r²SCAN+SOC predicts that MgZn₃S₂Te₂ (R3m, No. 160) has a directional harmonic mean hole mass ⟨1/mh*⟩⁻¹ of 0.312 m_0.
GGA-PBEsol predicts that ZrV3 (Fm-3m) (remark: without LO-TO splitting) has a highest-frequency Γ mode without LO–TO splitting of 236 cm^-1.
GGA-PBEsol predicts that half-Heusler NbRuSb (-1.2% biaxial strain in the (001) plane) has a theoretical smallest valence-to-conduction band gap at the same k-point of 1.349 eV.
r²SCAN+D3(BJ) predicts that La₂AsBr₂ (C2/m, No. 12) has a DOS near EF (about ±0.4 eV) of 0.335 states/eV per atom and a largest normal-mode wavenumber at the simulation cell's Brillouin-zone center of 195.3 cm^-1.
HSE predicts that YZrF₆ (Fm-3m, No. 225) (+0.5% uniaxial strain along [110]) has a volume per atom of 19.7 Å³ per atom.
PET-OMAD-S (machine-learned potential) gives Al₂SiSe (I-42d, No. 122) a polycrystalline shear modulus in the Voigt-Reuss-Hill approximation of 30.96 GPa, a VRH Young's modulus of 79.56 GPa, an elastic stiffness constant C11 of 87.82 GPa, an elastic stiffness constant C12 of 50.59 GPa, an elastic stiffness constant C13 of 46.01 GPa and an elastic stiffness constant C33 of 93.94 GPa.
PET-OMat-S (machine-learned potential) predicts that Ta₃In (Cmmm, No. 65) (remark: without LO-TO splitting) has a highest-frequency Γ mode without LO–TO splitting of 162 cm^-1.
HSEsol predicts that ordered AlP₀.₂Sb₀.₈ (R3m, No. 160) has a theoretical energy band gap of 0.90 eV.
r²SCAN+rVV10 gives Hf₄S₃Se₃Te₂ (P3m1, No. 156) a volume per atom of 25.7 Å³ per atom.
CAM-B3LYP gives CdPb3Ga4O10 (P1) a theoretical energy band gap of 6.26 eV.
GGA-PBEsol predicts that Mo₂PtAu (Cmmm, No. 65) has a polycrystalline Poisson's ratio ν (Hill average) of 0.303, an aggregate compressional wave velocity VP of 5.259 km s⁻¹, a S-wave velocity of the polycrystalline material of 2.798 km s⁻¹ and a Debye temperature derived from elastic moduli of 374.4 K.
r²SCAN predicts that Ti4Pt3NiGe4 (R3m) (remark: doubtful) has a lattice contribution to the c-axis thermal conductivity at room temperature of 10.56 W/mK.
N12 predicts that Pt₃ZnGa₂ (P4/mmm, No. 123) has a volume per atom of 14.5 Å³ per atom.
PET-OMat-S (machine-learned potential) predicts that Gd₃Rb₂TlS₆ (C2/m, No. 12) has a polycrystalline shear modulus in the Voigt-Reuss-Hill approximation of 25.46 GPa, a VRH Young's modulus of 63.45 GPa, a largest normal-mode wavenumber at the simulation cell's Brillouin-zone center of 254.2 cm^-1, an E_mix (ref. GdTlS₂ and GdRbS₂, both R-3m) of -3.324 meV per atom, a polycrystalline Poisson's ratio ν (Hill average) of 0.246 and an aggregate compressional wave velocity VP of 3.829 km s⁻¹.
GGA-PBEsol gives Ca4PCl5 (C2/m) (+1% uniaxial strain along [100]) a softest optical mode frequency at q = 0 (negative if unstable) of 56.38 cm^-1, an average ε∞ of 3.635 and a n∞ (orientational average) of 1.907.
rev-vdW-DF2 gives Sc₂HfZn (P4/mmm, No. 123) a DOS near EF (about ±0.2 eV) of 1.061 states/eV per atom and an average vF of 2.123 10⁵ m/s.
r²SCAN gives antiperovskite La₃InO (Pm-3m, No. 221) an E_form of -1.60 eV atom⁻¹.
SG4 predicts that Ti3MgN2 (P63/mmc) has a volume per atom of 12.7 Å³ per atom.
HSE predicts that HfGeO₄ (Pmmm, No. 47) has a theoretical energy band gap of 3.00 eV.
r²SCAN+D3(BJ)-ATM predicts that LaSe₂ (Immm, No. 71) has a volume per atom of 29.3 Å³ per atom.
r²SCAN+D3(BJ) predicts that TiPtS₃Se (P3m1, No. 156) (-1.6% biaxial strain in the (0001) plane) has a relative change in the (0001) interplanar spacing of 1.654 %.
MACE-MPA-0 (machine-learned potential) predicts that Ti₃Al₅ (Fmm2, No. 42) has a volume per atom of 16.5 Å³ per atom.
optB86b-vdW predicts that PtPd₆Au (Fm-3m, No. 225) has an E_form of -0.03 eV atom⁻¹.
QSGW gives AlInGa2P3As (Cm) a theoretical energy band gap of 2.19 eV.